First-principles data

dual cation-doped m-ZrO2 (P21/c) with Al on 6.25% and Si on 3.12% of cation sites and charge-compensating vacancies on 1.56% of O sites, stress-free, Zr29Al2SiO63 SQS supercell, one configuration / hybrid DFT (HSE06) / mean static permittivity (at fixed strain) 18.5 / lowest principal static permittivity (at fixed strain) 16.3 / middle principal static permittivity (at fixed strain) 18.4 / highest principal static permittivity (at fixed strain) 20.8
amorphous Al2O3 with 7.2 OH groups/nm², C atom (bonded to 2 F, and to O and Al of the surface) of intact adsorbed CF2, surface concentration Γ = 0.90 nm⁻² / PBEsol ΔSCF on r²SCAN+rVV10 geometries (remark: not checked against measurements; one small patch, and a learned potential made the glass; the surface is metastable, as it has a lower form; at best metastable, as a reacted form is lower; a bond of the surface opens) / core-level C 1s binding-energy shift (relative to C bonded to 2 F in gaseous CF2) -3.95 eV